Task: estimate the PET-OMat-S (machine-learned potential) result for Ag₄Au (space group I4/m, #87).
Answer: Voigt–Reuss–Hill shear modulus 22.58 GPa, Young's modulus E in the Hill approximation 62.81 GPa, elastic stiffness coefficient c11 120.4 GPa, elastic stiffness coefficient c12 80.20 GPa, elastic stiffness coefficient c13 87.40 GPa and elastic stiffness coefficient c33 112.0 GPa

Q: What does PET-OMat-S (machine-learned potential) give for CdMg₂PtSr (space group I4mm, #107)?
A: The Voigt–Reuss–Hill shear modulus is 16.46 GPa, the Young's modulus E in the Hill approximation is 43.59 GPa, the elastic stiffness coefficient c11 is 53.88 GPa, the elastic stiffness coefficient c12 is 32.70 GPa, the elastic stiffness coefficient c13 is 35.17 GPa and the elastic stiffness coefficient c33 is 58.63 GPa.

Task: estimate the PET-OMat-S (machine-learned potential) result for MgHg2SSe2 (space group Cmc21).
Answer: Voigt–Reuss–Hill shear modulus 14.93 GPa, Young's modulus E in the Hill approximation 40.39 GPa, Poisson's ratio (Voigt–Reuss–Hill average) 0.353, longitudinal sound velocity v_l (polycrystalline) 3.288 km/s, transverse sound velocity v_t of the polycrystalline aggregate 1.568 km/s and θ_D from elastic constants 172.8 K

Q: What does PET-OMAD-S (machine-learned potential) give for Cs₃Na₂RbSb₂ (space group P3m1, #156)?
A: The Voigt–Reuss–Hill shear modulus is 7.26 GPa, the Young's modulus E in the Hill approximation is 18.13 GPa, the elastic stiffness coefficient c11 is 24.18 GPa, the elastic stiffness coefficient c12 is 8.41 GPa, the elastic stiffness coefficient c13 is 6.96 GPa and the elastic stiffness coefficient c33 is 17.00 GPa.

Task: estimate the MACE-MPA-0 (machine-learned potential) result for Ir₂NiTa (space group I4̄m2, #119).
Answer: Voigt–Reuss–Hill shear modulus 139.2 GPa, Young's modulus E in the Hill approximation 362.6 GPa, elastic stiffness coefficient c11 452.7 GPa, elastic stiffness coefficient c12 270.9 GPa, elastic stiffness coefficient c13 220.4 GPa and elastic stiffness coefficient c33 432.3 GPa

Task: estimate the MACE-MPA-0 (machine-learned potential) result for Be₂CdO₄Zn (space group P3m1, #156).
Answer: Voigt–Reuss–Hill shear modulus 43.49 GPa, Young's modulus E in the Hill approximation 118.0 GPa, elastic stiffness coefficient c11 175.8 GPa, elastic stiffness coefficient c12 94.96 GPa, elastic stiffness coefficient c13 100.2 GPa and elastic stiffness coefficient c33 340.7 GPa

Task: estimate the r2SCAN meta-GGA result for Co₃Ga₂InSc₆ (space group Cmmm, #65) (remark: doubtful).
Answer: Voigt–Reuss–Hill shear modulus 57.60 GPa, Young's modulus E in the Hill approximation 142.0 GPa, maximum zone-centre vibrational frequency of the computational cell 270.3 1/cm, E_mix (ref. Sc₂CoIn and Sc₂CoGa, both P4/mmm) 12.53 meV/atom, Poisson's ratio (Voigt–Reuss–Hill average) 0.233 and longitudinal sound velocity v_l (polycrystalline) 5.526 km/s

Q: What does MACE-MPA-0 (machine-learned potential) give for TiMo2Ir (space group F-43m)?
A: The Voigt–Reuss–Hill shear modulus is 74.46 GPa, the Young's modulus E in the Hill approximation is 203.6 GPa, the elastic stiffness coefficient c11 is 350.4 GPa, the elastic stiffness coefficient c12 is 208.9 GPa, the elastic stiffness coefficient c44 is 77.05 GPa and the Poisson's ratio (Voigt–Reuss–Hill average) is 0.367.

Task: estimate the MACE-MPA-0 (machine-learned potential) result for AuCa₂Mg (space group P4/mmm, #123).
Answer: Voigt–Reuss–Hill shear modulus 16.34 GPa, Young's modulus E in the Hill approximation 41.56 GPa, elastic stiffness coefficient c11 53.42 GPa, elastic stiffness coefficient c12 11.60 GPa, elastic stiffness coefficient c13 24.40 GPa and elastic stiffness coefficient c33 45.68 GPa

Task: estimate the PET-MAD-S 1.6 (machine-learned potential) result for half-Heusler AsCdNa.
Answer: Voigt–Reuss–Hill shear modulus 26.35 GPa, Young's modulus E in the Hill approximation 65.96 GPa, elastic stiffness coefficient c11 81.24 GPa, elastic stiffness coefficient c12 25.81 GPa, elastic stiffness coefficient c44 25.47 GPa and Poisson's ratio (Voigt–Reuss–Hill average) 0.252

Task: estimate the DFT (PBEsol) result for silver indium ditelluride (space group P4̄m2, #115).
Answer: Voigt–Reuss–Hill shear modulus 13.93 GPa, Young's modulus E in the Hill approximation 37.88 GPa, elastic stiffness coefficient c11 66.96 GPa, elastic stiffness coefficient c12 28.48 GPa, elastic stiffness coefficient c13 39.09 GPa and elastic stiffness coefficient c33 56.10 GPa

Task: estimate the DFT (PBEsol) result for BiK₄SbZn (space group R3m, #160).
Answer: Voigt–Reuss–Hill shear modulus 5.38 GPa, Young's modulus E in the Hill approximation 14.17 GPa, maximum zone-centre vibrational frequency of the computational cell 268.7 1/cm, E_mix (ref. K₄ZnSb₂ and K₄ZnBi₂, both R3̄m) 0.815 meV/atom and Poisson's ratio (Voigt–Reuss–Hill average) 0.316